{"compound": "SiMe4 adsorbed on Ge(100)-(2×1), with one OH and one H on each dimer, and every OH on the same side of the row", "system": "molecularly adsorbed at 0.78 per nm²", "method": "rev-vdW-DF2//r2SCAN+rVV10", "remark": "not checked against measurements", "adsorption energy (negative if bound) [eV]": -0.34}
{"compound": "CH3CH2OH adsorbed on Mo(110) precovered with 1.7 C6H6 per nm²", "system": "1.75 nm² cell", "method": "rev-vdW-DF2", "remark": "this method missed its lab check on clean surfaces", "adsorption energy E_ads (negative = bound) [eV]": -0.75}
{"compound": "(CH3)2NNH2* on Ru(0001) at an acac precoverage of 2.5 nm⁻²", "system": "1.59 nm² cell, acac: acetylacetonate", "method": "RPBE//rev-vdW-DF2", "remark": "the same calculation in rev-vdW-DF2 missed its lab check on clean surfaces", "adsorption energy E_ads (negative = bound) [eV]": 0.06}
{"compound": "H2O on the hfac-covered Ir(111) surface (1.9 hfac nm⁻²)", "system": "1.61 nm² cell, hfac: hexafluoroacetylacetonate", "method": "optB88-vdW//rev-vdW-DF2", "remark": "the same calculation in rev-vdW-DF2 missed its lab check on clean surfaces; the layer rearranges into a higher form than its reference, and a lower one may exist", "adsorption energy E_ads (negative = bound) [eV]": -0.86}
{"compound": "RhCl(CO)2* on CH3-precovered Rh(211), 7.5 CH3 nm⁻²", "system": "simulation cell of 1.07 nm² in the surface plane", "method": "optB88-vdW//rev-vdW-DF2", "remark": "the same calculation in rev-vdW-DF2 missed its lab check on clean surfaces; the layer rearranges into a higher form than its reference, and a lower one may exist", "adsorption energy E_ads (negative = bound) [eV]": -1.69}
{"compound": "ZrCl4 on AlN(10-10) (F on every top Al, H on every top N, one each)", "system": "molecularly adsorbed at 1.08 per nm²", "method": "rev-vdW-DF2//r2SCAN+rVV10", "remark": "not checked against measurements", "adsorption energy (negative if bound) [eV]": -1.10}
{"compound": "SiH2I2 adsorbed on (112)-oriented, Si-terminated tetragonal MoSi2 after prior adsorption of 6.5 Br atoms/nm²", "system": "simulation cell of 1.24 nm² in the surface plane", "method": "optB88-vdW//rev-vdW-DF2", "remark": "the same calculation in rev-vdW-DF2 missed its lab check on clean surfaces; the surface itself rearranges; the layer has a lower arrangement that the search missed", "adsorption energy E_ads (negative = bound) [eV]": -0.62, "adsorption energy penalty vs. the clean surface (positive = weaker binding) [eV]": 0.09}
{"compound": "H2 adsorbed on amorphous HfO2 with 6.7 F per nm²", "system": "molecularly adsorbed at 0.84 per nm²", "method": "HSE06-D3//r2SCAN+rVV10", "remark": "not checked against measurements; one small patch, and a learned potential made the glass; the surface is metastable, as it has a lower form", "adsorption energy (negative if bound) [eV]": -0.19}
{"compound": "SiCl3CH3–NiSi(010) adsorption system (nickel/silicon surface termination, Miller indices in the b < a < c setting)", "method": "rev-vdW-DF2", "remark": "this method missed its lab check", "adsorption energy E_ads (negative = bound) [eV]": -0.43, "formation energy (gas-phase reference states: CH4, SiH4, HCl, H2) [eV]": -2.81}
{"compound": "TaI5 on Al-terminated Al3Ta(110) with a preadsorbed CH3 density of 7.2 × 10¹⁴ cm⁻²", "system": "simulation cell of 1.4 nm² in the surface plane", "method": "r2SCAN+rVV10//rev-vdW-DF2", "remark": "the same calculation in rev-vdW-DF2 missed its lab check on clean surfaces; the layer has a lower arrangement that the search missed", "adsorption energy E_ads (negative = bound) [eV]": -0.71}
{"compound": "ZnEt2 adsorbed on clean GaP(110)", "system": "molecularly adsorbed at 0.80 per nm²", "method": "RPBE-D3//r2SCAN+rVV10", "remark": "the same calculation in r2SCAN+rVV10 missed its lab check; at best metastable, as a reacted form is lower in r2SCAN+rVV10", "adsorption energy (negative if bound) [eV]": -0.85}
{"compound": "SiH4 adsorbed on Ni-precovered (13.0 nm⁻²) Si-terminated NiSi2(111)", "system": "simulation cell of 1.15 nm² in the surface plane", "method": "RPBE//rev-vdW-DF2", "remark": "the same calculation in rev-vdW-DF2 missed its lab check on clean surfaces", "adsorption energy E_ads (negative = bound) [eV]": -0.96}
{"compound": "H2 adsorbed on Al/Sc-terminated Al3Sc(111) precovered with 6.0 I per nm²", "system": "1.16 nm² cell", "method": "RPBE//rev-vdW-DF2", "remark": "the same calculation in rev-vdW-DF2 missed its lab check on clean surfaces", "adsorption energy E_ads (negative = bound) [eV]": 0.00}
{"compound": "HNEt2 adsorbed on Si(111), with one H on each top Si atom", "system": "molecularly adsorbed at 0.87 per nm²", "method": "rev-vdW-DF2//r2SCAN+rVV10", "remark": "not checked against measurements", "adsorption energy (negative if bound) [eV]": -0.33}
{"compound": "adsorbed SiHCl3 on an unsupported WSe2 monolayer", "system": "molecularly adsorbed at 0.66 per nm²", "method": "rev-vdW-DF2//r2SCAN+rVV10", "remark": "not checked against measurements", "adsorption energy (negative if bound) [eV]": -0.34}
{"compound": "WCl5 on GaN(0001) where each top Ga atom carries either NH2 (three in four) or NH3 (one in four)", "system": "molecularly adsorbed at 0.95 per nm²", "method": "HSE06-D3//r2SCAN+rVV10", "remark": "not checked against measurements; the slab has an unscreened polarization field; a bond of the surface opens", "adsorption energy (negative if bound) [eV]": -1.31}
{"compound": "CH2NH(ads) on NiAl(100) with Al termination", "method": "optB88-vdW//rev-vdW-DF2", "remark": "the same calculation in rev-vdW-DF2 missed its lab check", "adsorption energy E_ads (negative = bound) [eV]": -2.89, "ΔEf (vs. CH4(g), NH3(g), H2(g)) [eV]": -0.55}
{"compound": "TiCpCl3 adsorbed on Al-terminated Al3Ti(110) precovered with 17.1 Al per nm²", "system": "simulation cell of 1.4 nm² in the surface plane", "method": "RPBE//rev-vdW-DF2", "remark": "the same calculation in rev-vdW-DF2 missed its lab check on clean surfaces", "adsorption energy E_ads (negative = bound) [eV]": 0.05, "adsorption energy penalty vs. the clean surface (positive = weaker binding) [eV]": 0.15}
{"compound": "hexafluorobutadiene adsorbed on α-cristobalite SiO2(101) with 4.9 F per nm²", "system": "molecularly adsorbed at 0.61 per nm²", "method": "rev-vdW-DF2//r2SCAN+rVV10", "remark": "not checked against measurements", "adsorption energy (negative if bound) [eV]": -0.34}
{"compound": "InMe3 adsorbed on hydroxylated monoclinic ZrO2(001), with 7.5 bridging OH per nm²", "system": "molecularly adsorbed at 0.93 per nm²", "method": "HSE06-D3//r2SCAN+rVV10", "remark": "not checked against measurements", "adsorption energy (negative if bound) [eV]": -1.26}
{"compound": "CF4 adsorbed at the hydroxylated (111) facet of bixbyite-structured In2O3 bearing 3.4 bridging OH groups per nm²", "system": "molecularly adsorbed at 0.56 per nm²", "method": "HSE06-D3//r2SCAN+rVV10", "remark": "not checked against measurements", "adsorption energy (negative if bound) [eV]": -0.23}
{"compound": "Mo(CO)6 on fluorinated bixbyite Y2O3(111) (3.1 bridging F/nm²)", "system": "molecularly adsorbed at 0.52 per nm²", "method": "HSE06-D3//r2SCAN+rVV10", "remark": "not checked against measurements; a bond of the surface opens", "adsorption energy (negative if bound) [eV]": -1.29}
{"compound": "I2 adsorbed on Al-terminated D023-ZrAl3(110)", "method": "RPBE//rev-vdW-DF2", "remark": "the same calculation in rev-vdW-DF2 missed its lab check; some starts fell apart, so it may be short-lived", "adsorption energy E_ads (negative = bound) [eV]": -1.10, "formation energy with HI(g) and H2(g) as reference states [eV]": -1.03}
{"compound": "Co(CO)3(NO) adsorbed on Co/Si-terminated CoSi(100) precovered with 2.6 N(CH3)2 per nm²", "system": "1.17 nm² cell", "method": "RPBE//rev-vdW-DF2", "remark": "the same calculation in rev-vdW-DF2 missed its lab check on clean surfaces; a pose with a barely broken bond is lower; an adsorbed state may be short-lived; it may split as it lands", "adsorption energy E_ads (negative = bound) [eV]": 0.10}